First-principles data

## aqueous [TaO(OH)5]²⁻, octahedral, singlet
B3LYP-D4/C-PCM with no outer waters results
tantalum–oxo bond distance: 1.816 Å
min. bond length (Ta-OH): 2.037 Å
maximum Ta–O bond length to a hydroxide ligand: 2.171 Å

## LaPd intermetallic (Cmcm, #63)
r2SCAN results
remark: not checked against measurements
aa component of the squared intraband plasma frequency, (ħω_p,aa)²: 22.6 eV²
b-axis Drude plasma energy squared: 17.2 eV²
(ħω_p,c)²: 30.1 eV²

## reaction 2 Ni(acac)2(g) + 1/2 Si2Cl6(g) + 7/2 H2(g) → Ni2Si(s) + 4 CH3C(O)CHCCH2(g) + 3 HCl(g) + 4 H2O(g), acac: acetylacetonate
r²SCAN+rVV10//rev-vdW-DF2 results
remark: this method missed its lab check, putting depositions too far uphill
ΔEel for the reaction: 8.31 eV
reaction free energy ΔG(T = 200 °C, pi = 1 bar for each gas): 3.38 eV
reaction free energy ΔG(T = 300 °C, pi = 1 bar for each gas): 2.39 eV
reaction free energy ΔG(T = 400 °C, pi = 1 bar for each gas): 1.42 eV

## gaseous Mn(CO)3, name: tricarbonylmanganese
r²SCAN-D4//ωB97X-D3(BJ) results
remark: not checked against measurements; the double hybrid and the other functionals disagree; a ground state's spin is unsure
vertical photodetachment energy of the anion: 1.93 eV

## gas-phase reaction Ir(C5Me5)(CO)2 → Ir(CO)2 + C5Me5
PBE0-D3(BJ) results
smallest Ir-C interatomic distance to the leaving ligand in the reactant: 2.234 Å
longest iridium-carbon distance to the departing ligand in the reactant: 2.278 Å
total Wiberg-Mayer bond order to the leaving ligand: 1.03
Bader fragment charge of the leaving ligand before dissociation: -0.09 e
De to unrelaxed fragments: 510 kJ/mol

## the 180° domain wall on (10-10) in wurtzite Al0.583Lu0.417N, the zigzag inversion boundary IDB*, one random arrangement of 216 sites
r²SCAN+rVV10 results
remark: not checked against measurements
γDW: 169 mJ/m²
mean Eb for domain wall motion by one step, wall kept flat: 282 mJ/m²

## freestanding HfO2 membrane with (101) faces and 6 cation layers, derived from the tetragonal P42/nmc polymorph, indexed on a 3.6 × 3.6 × 5.2 Å cell, bare, doped with 1 Ti for Hf per 45 Å² cell, dopants in the outermost cation layer
LDA on r²SCAN+rVV10 geometries results
remark: the same calculation in r2SCAN+rVV10 missed its lab check; includes the doped film's leaving its phase
segregation energy relative to the slab center (negative = favorable): -0.496 eV per Ti

## gaseous Ru(allyl)Cl(CO), name: (allyl)(carbonyl)chlororuthenium
ωB97M-V without VV10//ωB97X-D3(BJ) results
μ_tot: 4.54 D

## amorphous mixed oxide of indium, gallium and zinc in the atomic proportions 4:1:1, O atom (bonded to 3 In at 2.05 to 2.11 Å), melt-quench model no. 1, without defects
r²SCAN with semicore states results
remark: such values missed their lab check; a learned potential made the glass
oxygen-17 quadrupolar coupling C_Q: 4.99 MHz

## third intermediate in the aqueous oxidation of the Ge-Si bond of Ge(OH)3-SiH3 (a cluster model of SiGe) by peracetic acid, 3 further explicit waters, etchant at 1 mol/L, multistep oxidation; at this point: with the bond broken and nothing in its place
B3LYP-D4/C-PCM results
Ge-Si bond distance (bond to the leaving group): 4.433 Å

## one He atom on free-standing monolayer h-BN with a six-atom hole (one ring) whose 6 rim atoms each carry one H, at the equilibrium physisorption geometry
HSE06-D3(BJ) on r²SCAN+rVV10 geometries results
calculated band gap at Γ for a periodic sheet of 72 atoms: 5.67 eV

## I atom loss from gas-phase GeI4⁻ to give GeI3⁻
ωB97M-V//ωB97X-D3(BJ) results
remark: not checked against measurements
energy of dissociation at 0 K: 1.05 eV